First-principles data

Within r2SCAN meta-GGA, W2TaSi2C5 [P3m1] is found to have a min. optical phonon freq. at Γ (imag. as negative) of 53.97 1/cm.